Crystal; Space group; Theory; Density of states within about 0.4 eV of the Fermi level [states/eV per atom]
TiTaWVC2; Pm, #6; optB88-vdW; 0.482
NaGe5; P-421m; WC; 0.199